| Compound | Symmetry | System | Theory | Remark | Result |
|---|---|---|---|---|---|
| surface reaction CH<sub>3</sub>C(N)CH<sub>2</sub>O_ads → CH<sub>3</sub>C(CH<sub>2</sub>)N_ads + O_ads on single-crystal Cu(111) | - | - | harmonic transition-state theory on optB88-vdW//rev-vdW-DF2 | the same calculation in rev-vdW-DF2 missed its lab check on barriers | log10 of the forward rate constant in s⁻¹ (200 °C) 1.1; log10 of the forward rate constant in s⁻¹ (300 °C) 3.1; log10 of the forward rate constant in s⁻¹ (400 °C) 4.5; log10 of the backward rate constant in s⁻¹ (300 °C, per site at unit coverages) 8.0 |
| Ta3AlC2 | P63/mmc | - | r2SCAN + Boltzmann transport | this method missed its lab check | phonon-limited resistivity at 295 K (along a) 23.9 μΩ cm; phonon-limited resistivity at 295 K (along c) 34.6 μΩ cm; phonon-limited resistivity at 295 K (averaged over directions) 26.7 μΩ cm |
| uncovered (0001) face of ruthenium | - | C atom (in CH3Cl2Si; bonded to 3 H and Si) of reacted SiMeCl3 (split into CH3Cl2Si (on Ru) and Cl (on Ru)), surface coverage 0.99 nm⁻² | RPBE ΔSCF on r2SCAN+rVV10 geometries | not checked against measurements; other products may be lower | core-level C 1s binding-energy shift (relative to C bonded to 3 H and Si in gaseous SiMeCl3, after adding the adsorbate-free surface's work function) -1.93 eV |
| a vacancy of Se beside a vacancy of Se in the same plane in free-standing monolayer 2H-MoSe2 | - | - | HSE | - | most stable charge with Fermi level in mid gap 0.00 e; highest stable charge 0.00 e; lowest stable charge -1 e |
| an O vacancy near the interface of amorphous ZrO2 on amorphous SiO2 | - | 2.7 Å into the amorphous ZrO2 from interface 1, total charge +1, reaction: H in the O vacancy → the vacancy + H on a nearby anion | r²SCAN | one path at one site in one model; the products have a lower arrangement; not checked against measurements | reverse barrier 0.37 eV; reaction energy (final less initial state) 2.45 eV |
| perovskite modification of SrTiO<sub>3</sub> | - | (110) epilayer on SrMoO<sub>3</sub> with no strain relaxation, space group P1, pseudocubic axes chosen so that a ≤ b | GGA-PBEsol | not checked against measurements | lattice constant a 3.903 Å; lattice constant b 3.905 Å; lattice constant c 3.951 Å; volume per formula unit 60.21 Å³; mean bond angle at the anions that join octahedra 169.8 degrees; largest deviation of a cell angle from 90° 1.4 degrees |
| the reaction Ru(C6H6)(chd)* → Ru(C6H6)* + chd* on Al-terminated RuAl(100) | - | chd: 1,3-cyclohexadiene | RPBE//rev-vdW-DF2 | a lower path, on which other bonds change too, may exist; a much lower path may exist; no saddle, and the path may rise further | energy of the proposed path's top relative to the gas-phase reactant 3.99 eV |
| initially clean diamond(100)-(2×1) with symmetric dimers after adsorption of 23.7 F atoms per nm² | - | 1.01 nm² surface cell | r2SCAN+rVV10 | a rebuilt layer, which a real surface needn't reach; r2SCAN+rVV10's magnetism here may be an artefact; this method missed its lab check on level shifts | shift of the vacuum level from the unmodified surface (against the potential deep in the slab) 1.75 eV |
| bare monoclinic ZrO2(-111) | - | O atom (in OH; bonded to H, and to Zr of the surface; accepting an H bond from O) of reacted H2O (split into OH (on Zr) and H (on O)), coverage 0.75 per nm² | r2SCAN ΔSCF on r2SCAN+rVV10 geometries | not checked against measurements; other products may be lower | core-level O 1s binding-energy shift (relative to O bonded to 2 H in gaseous H2O) -4.03 eV; initial-state part of the O 1s shift (relative to O bonded to 2 H in gaseous H2O) -0.68 eV; final-state (screening) part of the O 1s shift (relative to O bonded to 2 H in gaseous H2O) -3.35 eV |
| dissociative attachment of a free electron to CFClBr<sub>2</sub> (gas phase, products CFClBr⁻ and Br) | - | - | B2GP-PLYP-D3(BJ)//ωB97X-D3(BJ) | not checked against measurements | thermochemical threshold energy at 0 K 0.32 eV |
| CH<sub>3</sub>CHO/Ir(111) | - | - | rev-vdW-DF2 | this method missed its lab check | adsorption energy (negative if bound) -0.92 eV; formation energy (against CH4(g), H2O(g) and H2(g)) 1.63 eV |
| HF<sub>2</sub>⁻ attack on a SiH<sub>2</sub>F-GeH<sub>3</sub> cluster representing SiGe with Si–Ge bond rupture in aqueous medium | - | 3 extra explicit H2O, [etchant] = 1 M, associative pathway | PBE0-D3(BJ)/SMD//B3LYP-D4 | this method missed its lab check | Gibbs energy of the reactant complex relative to the separated reactants (25 °C) 26.6 kJ/mol; Gibbs energy of the first intermediate relative to the separated reactants (adduct, 25 °C) 14.2 kJ/mol; Gibbs energy of the second transition state relative to the separated reactants (Si-Ge breaks, 25 °C) 51.6 kJ/mol; Gibbs energy of the second intermediate relative to the separated reactants (with the bond broken and a new group on the center, 25 °C) 47.3 kJ/mol; Gibbs energy of the third transition state relative to the separated reactants (Si-F forms and H transfer, 25 °C) 49.0 kJ/mol; Gibbs energy of the third intermediate relative to the separated reactants (with the bond broken and a new group on the center, 25 °C) 29.6 kJ/mol |
| fluorinated wurtzite ZnO (10-10) surface with an F coverage of 11.9 nm⁻² | - | ligand transfer F* + Hhfac → hfac* + HF, which hands hfac to a top Zn atom (originally bonded to 4 F and 1 O), 1.34 nm² surface cell | RPBE//r2SCAN+rVV10 | not checked against measurements; the surface is metastable, as it has a lower form | adsorption energy before reaction (negative if bound) 0.67 eV; reaction energy (from the separated reactants to the separated products) 0.81 eV; reaction energy (from the separated reactants to the adsorbed products, before desorption) 0.97 eV; desorption energy of the gaseous product -0.16 eV |
| CuAl<sub>2</sub> | I4/mcm | molybdenum impurity atoms dissolved, rich limits from the elemental reference phases or the onset of spontaneous vacancy formation, neglecting secondary compound phases | PBEsol on r2SCAN geometries | the same calculation in r2SCAN missed its lab check | equilibrium activation energy of diffusion by Al vacancies, from its most stable site (Cu-rich) 2.08 eV; equilibrium activation energy of diffusion by Al vacancies, from its most stable site (Al-rich) 2.47 eV |
| gas-phase reaction SiH4 → SiH3 + H | - | - | CCSD(T)//PBE0-D3(BJ) | not checked against measurements | reaction enthalpy at 298 K 383.6 kJ/mol |
| non-crystalline Si<sub>3</sub>N<sub>4</sub> with areal densities of 4.3 fluorine atoms/nm² and 4.3 NH groups/nm² | - | etch step (*N)2SiF2 + HF(g) → (*N)SiF3 + *NH (HF breaking the Si-N back bond; once the site has reacted with 1 HF), fourfold-coordinated Si, initially 1.58/1.58 Å from its F neighbors and 1.72/1.74 Å from its N neighbors, 1.72 Å bond dissociates, 1.16 nm² simulation cell | r2SCAN+rVV10 | its edge-sharing tetrahedra may be unusually reactive; one patch of a glass that a learned potential made; one site of one small amorphous model; the surface is metastable, as it has a lower form | zero-point correction to the reaction energy (from the separated reactants to the product) 0.12 eV |